tetragonal CuIr3Zr2Si4 (space group P-4m2, #115), +3% isotropic strain within the (001) plane; GGA-PBEsol (remark: doubtful); E_strain: 10.52 meV per atom
CrOCl, ultrathin sheet, uniaxial strain εyy = -1%, y in-plane and ⊥ shortest lattice vector; LAK; ionization energy: 6.67 eV
rhombohedral C4F6 (space group R-3m, #166), pressure: 1.5 GPa; HSE06+D3; volumetric strain: -11.37 %
tetragonal PbFe7 (space group I4/mmm, #139); DFT-LDA; electronic DOS in a window of about ±0.2 eV centered on the Fermi energy: 1.046 states/eV per atom; DOS spin polarization near EF: 2.31 %; maximum atom-resolved spin moment: 2.475 Bohr magnetons; magnetocrystalline anisotropy per atom (positive favours an easy axis over an easy plane): -0.056 meV per atom; uniaxial magnetocrystalline anisotropy constant Ku (positive for easy axis): -0.760 MJ/m³; element-resolved orbital moment for the most magnetic element: 0.057 Bohr magnetons
tetragonal Al4NiCo5Mo2 (space group I4/mmm, #139); PET-OMat-S (machine-learned potential); softest optical mode frequency at q = 0 (negative if unstable): 136.3 cm^-1
tetragonal Ca2RbCsSb2 (space group P4mm, #99); r2SCAN meta-GGA (remark: doubtful); reciprocal of the direction-averaged inverse hole effective mass: 2.769 m0
orthorhombic Al2CdO4 (space group Imma, #74); r2SCAN meta-GGA; reciprocal of the direction-averaged inverse hole effective mass: 1.139 m0
YSc3AlN5 (space group Imm2); GW (G0W0 from HSE06); theoretical minimum direct band gap: 1.810 eV; median optical excitation energy: 6.518 eV
tetragonal GaZn2LiS4 (space group I-42m, #121), -2.4% isotropic strain within the (100) plane; MACE-MPA-0+D3(BJ) (machine-learned potential); V/N: 19.2 Å^3/atom
PbTi2NbO6 (space group Fm-3m), at 8 GPa; optB86b-vdW (remark: doubtful: a missing or small moment may come from starting with too little spin, or none); electronic DOS in a window of about ±0.2 eV centered on the Fermi energy: 0.645 states/eV per atom; maximum atom-resolved spin moment: 0.000 Bohr magnetons
monoclinic CuSn2O3 (space group P21/m, #11); HSE06 hybrid DFT; maximum atom-resolved spin moment: 0.682 Bohr magnetons
Pb4S3 (space group R-3m); PET-OMat-S (machine-learned potential); V/N: 28.2 Å^3/atom
rhombohedral Ru7Mo6 (space group R-3m, #166); PET-OMat-S (machine-learned potential); B0: 262 GPa
rock-salt SnSe (space group Fm-3m), started as Pmmn; rev-vdW-DF2; G_VRH: 30.45 GPa; isotropic Young's modulus in the Voigt–Reuss–Hill (VRH) scheme: 76.19 GPa; energy difference ΔE with respect to the Cmcm phase: -6.54 meV per atom; ν_VRH: 0.251; aggregate compressional wave velocity VP: 3.910 km/s; aggregate shear-wave velocity VS: 2.254 km/s [lab value: SnSe (Pnma): longitudinal speed of sound = 2730 m/s (ultrasonic pulse echo), transverse speed of sound = 1250 m/s (ultrasonic pulse echo); SnSe (α, Pnma): shear modulus = 16 GPa, Young's modulus = 39 GPa, Poisson's ratio = 0.22]
orthorhombic HgAu2SiS2Se2 (space group Fmm2, #42); PBEsol+D3; formation energy per atom: -0.15 eV atom⁻¹
HfTi5C4 (space group P3m1); DFT-LDA (remark: doubtful: it includes the strain energy of another functional's geometry); formation energy per atom: -0.74 eV atom⁻¹